Calculated properties

We ran r2SCAN+U on In2MnF6 in P-1 (at 300 K) and found that its wavenumber below which modes carry 50% of the heat in a polycrystal with 100 nm grains is 55 1/cm and its wavenumber below which modes carry 90% of the heat in a polycrystal with 100 nm grains is 248 1/cm. We ran r2SCAN+rVV10 and r2SCAN on InAuMg2Se4 in I-42m and found that its Raman shift of the strongest line is 165 1/cm, its percentage contribution of the strongest mode to the total integrated Raman intensity is 30, its scattering efficiency of the strongest Raman-active phonon is 2600 ×10⁻⁹ per cm per sr, its total Raman scattering efficiency S is 8800 ×10⁻⁹ per cm per sr and its ⟨ε∞⟩ is 6.63. We ran r2SCAN+rVV10 and r2SCAN on GaYBa2S5 in Cmc21 (remark: signs depend on the cell's orientation) and found that its piezoelectric tensor component e15 is 0.05 C m⁻², its piezoelectric tensor component e24 is 0.04 C m⁻², its piezoelectric tensor component e31 is 0.01 C m⁻², its piezoelectric tensor component e32 is 0.29 C m⁻² and its piezoelectric tensor component e33 is -0.12 C m⁻². We ran HSE06 on KNO2 in Cm and found that its high-frequency dielectric constant is 2.01, its refractive index n is 1.42, its optical birefringence is 0.218, its sub-gap reflectivity R is 0.030 and its αe is 4.34 Å³ per formula unit. Experimentally, KNO2 (R-3m) has a refractive index of 1.4 (at 589 nm, along c). When Sn2MnF6 in C2/c is calculated with HSE06, the high-frequency dielectric constant is 2.65, the refractive index n is 1.63, the optical birefringence is 0.038, the sub-gap reflectivity R is 0.057 and the αe is 13.8 Å³ per formula unit. When valence-band holes in yttrium iodide (YI3) in R-3 is calculated with r2SCAN + spin-orbit coupling, the maximum power factor divided by relaxation time at 300 K is 6.7 ×10¹⁰ W/(m K² s), the maximum power factor divided by relaxation time at 600 K is 17 ×10¹⁰ W/(m K² s) and the maximum power factor divided by relaxation time at 900 K is 23 ×10¹⁰ W/(m K² s). We ran r2SCAN on RhTi2 in I4/mmm and found that its TCR at 300 K is 0.39 % per K, its electrical resistivity at 77 K is 0.95 micro-ohm cm, its lowest 8 nm nanowire resistivity among the three axes at 300 K is 27 micro-ohm cm, its current-weighted MFP at 300 K is 16 nm, its Drude scattering time τ at 300 K is 31 fs and its electronic contribution to the thermal conductivity at 300 K (Wiedemann–Franz law) is 75 W/m·K. We ran r2SCAN on SrCa(CO3)2 in Pmc21 and found that its ΔE_hull is 3 meV/atom, its energy of cohesion is 6.06 eV atom⁻¹ and its density is 3.34 g/cm^3. When GaSr2BaO4F in I4/mcm is calculated with r2SCAN (remark: without LO-TO splitting), the highest phonon wavenumber at q = 0 (without LO–TO splitting) is 660 1/cm. When TlAlSe2 in I4/mcm is calculated with r2SCAN + spin-orbit coupling (remark: The undoped crystal's own electrons and holes change the coefficient by 10 μV/K or more up to 10¹⁸ per cm³ at 600 K and up to 10¹⁹ at 900 K, and the second set's often at heavier doping and lower temperature too. Those values hang on the gap, and on giving electrons and holes the same relaxation time. r2SCAN usually makes a gap too narrow. HSE06 gives these bands a gap of 0.79 eV), the thermoelectric power of the undoped crystal at 600 K with density-of-states scattering is -499 μV K⁻¹ and the thermoelectric power of the undoped crystal at 900 K with density-of-states scattering is -347 μV K⁻¹. When NbAg3Te4 in P-43m is calculated with r2SCAN+rVV10, the calculated Eg^dir (with SOC) is 1.55 eV. When InSeO3F in P-1 is calculated with r2SCAN, the specific heat at constant volume at 298 K is 0.449 J/(g K).